Computed values

Compound & Space group & Method & Remark & Enthalpy of mixing ΔH_mix from the R3m end members GaIn4As2Sb3 and GaIn4P2Sb3 [meV atom⁻¹] \\
\hline
Ga2In8As3PSb6 & Pm, no. 6 & HSE12 & doubtful: it includes the strain energy of another functional's geometry & 0.512 \\
Ga2In8AsP3Sb6 & Pm, no. 6 & PBEsol & - & 0.258 \\